Computed values

Q: What does ωB97M-V/SMD//B3LYP-D4 give for the aqueous oxidation of the Si-Si bond of SiF-Si across the dimer of a nine-atom cage cut from Si(100) and capped with H (a cluster model of silicon) by H2O2 (with 3 extra water molecules treated explicitly, 1 mol L⁻¹ etchant, oxidation via a multistep mechanism) (remark: this method missed its lab check)?
A: The ΔG‡(25 °C, largest rise from reactants or any earlier minimum) is 85.9 kJ mol⁻¹, the decadic logarithm of the Eyring–Polanyi rate per bond in s⁻¹ at 25 °C with etchant at 1 mol dm⁻³ is -2.3 and the dilute-limit log k at 25 °C (k = second-order Eyring rate constant per bond in M⁻¹ s⁻¹) is -2.3.

Q: What does ωB97M-V/SMD//B3LYP-D4 give for Si–O bond scission in SiF3-OSiF3, a molecular model of SiO2, via acidic hydrolysis with H3O⁺ in water (with 3 extra explicit water molecules and 1 M etchant, via an associative route other than the lowest route identified) (remark: this method missed its lab check; the vibrations don't confirm a saddle; probably too high, as the hydronium must stay beside the bond)?
A: The ΔG‡(25 °C, largest rise from reactants or any earlier minimum) is 67.1 kJ mol⁻¹.

Task: estimate the LC-ωPBE-D3(BJ)/SMD//B3LYP-D4 result for the aqueous-phase Ge–O bond-breaking reaction between HF and Ge(OH)3-OH (3 additional explicit water molecules, 1 M etchant, associative mechanism) (remark: this method missed its lab check).
Answer: ΔG‡(25 °C, largest rise from reactants or any earlier minimum) 42.4 kJ mol⁻¹ and decadic logarithm of the Eyring–Polanyi rate per bond in s⁻¹ at 25 °C with etchant at 1 mol dm⁻³ 5.4

Q: What does PBE0-D3(BJ)/SMD//B3LYP-D4 give for aqueous-phase scission of the silicon–germanium bond in SiH(SiH3)2-GeH3 (a molecular model for SiGe) by HF (3 additional explicit water molecules, 1 M etchant, associative mechanism) (remark: this method missed its lab check; ωB97M-V's barriers for Ge and SiGe are far above those from measured etch rates)?
A: The ΔG‡(25 °C, largest rise from reactants or any earlier minimum) is 112.5 kJ mol⁻¹ and the decadic logarithm of the Eyring–Polanyi rate per bond in s⁻¹ at 25 °C with etchant at 1 mol dm⁻³ is -6.9.

Q: What does LC-ωPBE-D3(BJ)/SMD//B3LYP-D4 give for the aqueous oxidation of the Si-Ge bond of SiH(GeH3)2-GeH3 (a cluster model of SiGe) by peracetic acid (3 further explicit waters, etchant at 1 mol/L, multistep oxidation) (remark: this method missed its lab check; ωB97M-V's barriers for Ge and SiGe are far above those from measured etch rates)?
A: The ΔG‡(25 °C, largest rise from reactants or any earlier minimum) is 141.7 kJ mol⁻¹ and the decadic logarithm of the Eyring–Polanyi rate per bond in s⁻¹ at 25 °C with etchant at 1 mol dm⁻³ is -12.0.

Task: estimate the ωB97M-V/SMD//B3LYP-D4 result for the aqueous oxidation of the Si-Si bond of Si(SiH3)F2-SiH3 (a cluster model of silicon) by H2O2 with H3O⁺ (extra explicit H2O: 3, etchant: 1 M and preassociated, oxidation: multistep) (remark: this method missed its lab check).
Answer: ΔG‡(25 °C, largest rise from reactants or any earlier minimum) 83.3 kJ mol⁻¹ and log₁₀(k_TST/s⁻¹) per bond (25 °C, [preassociated etchant] = 1 M) -1.8

Task: estimate the ωB97M-V/C-PCM//B3LYP-D4 result for the aqueous cleavage of the Ge-S bond of Ge(OH)3-SGeH3 (a cluster model of sulfur-passivated germanium) by H2O2 (keeping its O-O bond) (3 further explicit waters, etchant at 1 mol/L, associative path) (remark: this method missed its lab check).
Answer: ΔG‡(25 °C, largest rise from reactants or any earlier minimum) 97.5 kJ mol⁻¹ and decadic logarithm of the Eyring–Polanyi rate per bond in s⁻¹ at 25 °C with etchant at 1 mol dm⁻³ -4.3

Q: What does LC-ωPBE-D3(BJ)/SMD//B3LYP-D4 give for aqueous-phase Sn–O bond breaking by the HF2⁻ anion in tin silicate modeled by the Sn(OH)3-OSi(OH)3 cluster (explicit solvation by 3 further H2O, 1 mol dm⁻³ etchant, mechanism in which the metal first coordinates the new ligand) (remark: this method missed its lab check; the metal has fewer neighbors than in many solids, so may react far more easily than its film; the metal may hold too few waters; ωB97M-V's barriers on metals are below measured ones; forms with a further bridge, which can be much lower, were left out)?
A: The ΔG‡(25 °C, largest rise from reactants or any earlier minimum) is 50.9 kJ mol⁻¹ and the decadic logarithm of the Eyring–Polanyi rate per bond in s⁻¹ at 25 °C with etchant at 1 mol dm⁻³ is 3.9.

Task: estimate the LC-ωPBE-D3(BJ)/SMD//B3LYP-D4 result for aqueous-phase scission of the silicon–oxygen bond in Si(OSiH3)2(OH)-OH (a molecular model for SiO2) by HF (with 3 extra explicit water molecules and 1 M etchant, via an associative route other than the lowest route identified) (remark: this method missed its lab check).
Answer: ΔG‡(25 °C, largest rise from reactants or any earlier minimum) 66.2 kJ mol⁻¹

Q: What does ωB97M-V/SMD//B3LYP-D4 give for the aqueous oxidation of the Si-Ge bond of Si(OH)3-GeH3 (a cluster model of SiGe) by H2O2 (3 further explicit waters, etchant at 1 mol/L, multistep oxidation) (remark: this method missed its lab check; ωB97M-V's barriers for Ge and SiGe are far above those from measured etch rates)?
A: The ΔG‡(25 °C, largest rise from reactants or any earlier minimum) is 95.9 kJ mol⁻¹, the decadic logarithm of the Eyring–Polanyi rate per bond in s⁻¹ at 25 °C with etchant at 1 mol dm⁻³ is -4.0 and the dilute-limit log k at 25 °C (k = second-order Eyring rate constant per bond in M⁻¹ s⁻¹) is -4.0.

Task: estimate the LC-ωPBE-D3(BJ)/SMD//B3LYP-D4 result for H3O⁺-mediated hydrolysis of the Si–C bond of the SiC or SiCO model cluster SiF3-CH2SiH3 in water (3 additional explicit water molecules, 1 M etchant, associative mechanism) (remark: this method missed its lab check; probably too high, as the hydronium must stay beside the bond).
Answer: ΔG‡(25 °C, largest rise from reactants or any earlier minimum) 180.9 kJ mol⁻¹ and decadic logarithm of the Eyring–Polanyi rate per bond in s⁻¹ at 25 °C with etchant at 1 mol dm⁻³ -18.9

Task: estimate the ωB97M-V/C-PCM//B3LYP-D4 result for the aqueous cleavage of the Sn-O bond of Sn(OH)3-OSn(OH)3 (a cluster model of SnO2) by OH⁻ (no further explicit waters, etchant at 1 mol/L, hydrolysis) (remark: this method missed its lab check; the metal has fewer neighbors than in many solids, so may react far more easily than its film; the metal may hold too few waters; with so few waters the separated reactants lie too high, so the etchant seems too reactive; ωB97M-V's barriers on metals are below measured ones; forms with a further bridge, which can be much lower, were left out).
Answer: ΔG‡(25 °C, largest rise from reactants or any earlier minimum) 112.0 kJ mol⁻¹ and decadic logarithm of the Eyring–Polanyi rate per bond in s⁻¹ at 25 °C with etchant at 1 mol dm⁻³ -6.8

Task: estimate the PBE0-D3(BJ)/SMD//B3LYP-D4 result for the aqueous cleavage of the Al-N bond of [Al(OH)3-NH2]⁻ (a cluster model of AlN in an alkali) by F⁻ (3 further explicit waters, etchant at 1 mol/L, a path on which the metal first binds the new group) (remark: this method missed its lab check; continuum solvation is poor at so high a charge; the metal has fewer neighbors than in many solids, so may react far more easily than its film; the metal may hold too few waters; ωB97M-V's barriers on metals are below measured ones).
Answer: ΔG‡(25 °C, largest rise from reactants or any earlier minimum) 47.8 kJ mol⁻¹ and decadic logarithm of the Eyring–Polanyi rate per bond in s⁻¹ at 25 °C with etchant at 1 mol dm⁻³ 4.4

Task: estimate the r2SCAN-D4/SMD//B3LYP-D4 result for the aqueous cleavage of the Al-O bond of [Al(OH)(H2O)4-OH2]²⁺ by water (3 further explicit waters, in pure water, water exchange) (remark: this method missed its lab check; continuum solvation is poor at so high a charge; ωB97M-V's barriers on metals are below measured ones).
Answer: ΔG‡(25 °C, largest rise from reactants or any earlier minimum) 35.2 kJ mol⁻¹ and log10 of the per-bond transition state theory rate in s⁻¹ at 25 °C in pure H2O 6.6

Task: estimate the r2SCAN-D4/SMD//B3LYP-D4 result for the aqueous-phase hydrolysis of the Si-O linkage by water in the SiF3-OSiH3 cluster representing SiO2 (pure water, 3 explicit water molecules added, via the associative pathway) (remark: this method missed its lab check).
Answer: ΔG‡(25 °C, largest rise from reactants or any earlier minimum) 28.0 kJ mol⁻¹ and log10 of the per-bond transition state theory rate in s⁻¹ at 25 °C in pure H2O 7.9

Task: estimate the LC-ωPBE-D3(BJ)/SMD//B3LYP-D4 result for the aqueous-phase reaction of OH⁻ with SiH2(OH)-SiH3 (Si cluster model) that breaks the Si-Si bond (3 additional explicit water molecules, 1 M etchant, associative mechanism) (remark: this method missed its lab check).
Answer: ΔG‡(25 °C, largest rise from reactants or any earlier minimum) 51.5 kJ mol⁻¹ and decadic logarithm of the Eyring–Polanyi rate per bond in s⁻¹ at 25 °C with etchant at 1 mol dm⁻³ 3.8

Q: What does r2SCAN-D4/SMD//B3LYP-D4 give for the cleavage of the Si–Si bond in the Si cluster model Si(OH)3-SiH3 by HF in water (with 6 extra explicit water molecules and 1 M etchant, via an associative route other than the lowest route identified) (remark: this method missed its lab check)?
A: The ΔG‡(25 °C, largest rise from reactants or any earlier minimum) is 69.0 kJ mol⁻¹.

Task: estimate the ωB97M-V/SMD//B3LYP-D4 result for the aqueous oxidation of the Si-H bond of Si(OSiH3)3-H (a cluster model of silicon's native oxide) by peracetic acid (3 further explicit waters, etchant at 1 mol/L, multistep oxidation) (remark: this method missed its lab check).
Answer: ΔG‡(25 °C, largest rise from reactants or any earlier minimum) 111.4 kJ mol⁻¹, decadic logarithm of the Eyring–Polanyi rate per bond in s⁻¹ at 25 °C with etchant at 1 mol dm⁻³ -6.7 and dilute-limit log k at 25 °C (k = second-order Eyring rate constant per bond in M⁻¹ s⁻¹) -6.7

Task: estimate the PBE0-D3(BJ)/SMD//B3LYP-D4 result for the silicon nitride wet-etch step in which water, aided by H3PO4, cleaves the Si-N bond of the model cluster Si(NH2)F2-NH2 in aqueous solution (3 additional explicit water molecules, 1 M etchant, associative mechanism) (remark: this method missed its lab check; ωB97M-V's Si-N barriers are far below those from measured etch rates).
Answer: ΔG‡(25 °C, largest rise from reactants or any earlier minimum) 67.6 kJ mol⁻¹ and decadic logarithm of the Eyring–Polanyi rate per bond in s⁻¹ at 25 °C with etchant at 1 mol dm⁻³ 1.0

Task: estimate the ωB97M-V/C-PCM//B3LYP-D4 result for the aqueous oxidation of the Si-H bond of Si(SiH3)(CH3)(OH)-H (a cluster model of silicon with carbon) by HO2⁻ (with 3 extra water molecules treated explicitly, 1 mol L⁻¹ etchant, oxidation via a multistep mechanism) (remark: this method missed its lab check).
Answer: ΔG‡(25 °C, largest rise from reactants or any earlier minimum) 60.9 kJ mol⁻¹ and decadic logarithm of the Eyring–Polanyi rate per bond in s⁻¹ at 25 °C with etchant at 1 mol dm⁻³ 2.1

Task: estimate the PBE0-D3(BJ)/SMD//B3LYP-D4 result for the aqueous cleavage of the Ge-N bond of Ge(OH)3-NHGeH3 (a cluster model of germanium oxynitride) by HF (3 further explicit waters, etchant at 1 mol/L, associative path) (remark: this method missed its lab check).
Answer: ΔG‡(25 °C, largest rise from reactants or any earlier minimum) 38.2 kJ mol⁻¹ and decadic logarithm of the Eyring–Polanyi rate per bond in s⁻¹ at 25 °C with etchant at 1 mol dm⁻³ 6.1

Q: What does LC-ωPBE-D3(BJ)/SMD//B3LYP-D4 give for aqueous-phase Al–O bond breaking by the HF2⁻ anion in aluminum silicate modeled by the Al(OH)2(H2O)-OSi(OH)3 cluster (explicit solvation by 3 further H2O, 1 mol dm⁻³ etchant, mechanism in which the metal first coordinates the new ligand) (remark: this method missed its lab check; the metal has fewer neighbors than in many solids, so may react far more easily than its film; the metal may hold too few waters; ωB97M-V's barriers on metals are below measured ones; forms with a further bridge, which can be much lower, were left out)?
A: The ΔG‡(25 °C, largest rise from reactants or any earlier minimum) is 54.6 kJ mol⁻¹ and the decadic logarithm of the Eyring–Polanyi rate per bond in s⁻¹ at 25 °C with etchant at 1 mol dm⁻³ is 3.2.

Task: estimate the ωB97M-V/C-PCM//B3LYP-D4 result for the aqueous cleavage of the In-O bond of In(OH)2(H2O)-OZn(OH)(H2O)2 (a cluster model of an oxide of In, Ga, Zn or Sn, such as IGZO or ITO) by F⁻ (explicit solvation by 3 further H2O, 1 mol dm⁻³ etchant, mechanism in which the metal first coordinates the new ligand) (remark: this method missed its lab check; the metal has fewer neighbors than in many solids, so may react far more easily than its film; the metal may hold too few waters; ωB97M-V's barriers on metals are below measured ones; forms with a further bridge, which can be much lower, were left out).
Answer: ΔG‡(25 °C, largest rise from reactants or any earlier minimum) 37.5 kJ mol⁻¹ and decadic logarithm of the Eyring–Polanyi rate per bond in s⁻¹ at 25 °C with etchant at 1 mol dm⁻³ 6.2

Q: What does LC-ωPBE-D3(BJ)/SMD//B3LYP-D4 give for Si–O bond scission in Si(OH)F2-OSi(OH)3, a molecular model of SiO2, via acidic hydrolysis with H3O⁺ in water (with 3 extra explicit water molecules and 1 M etchant, via an associative route other than the lowest route identified) (remark: this method missed its lab check; probably too high, as the hydronium must stay beside the bond)?
A: The ΔG‡(25 °C, largest rise from reactants or any earlier minimum) is 82.3 kJ mol⁻¹.